We ran PBEsol on BiAs (bismuth arsenide) [R3m, rhombohedral] and found that its calculated Eg is 0.0 eV.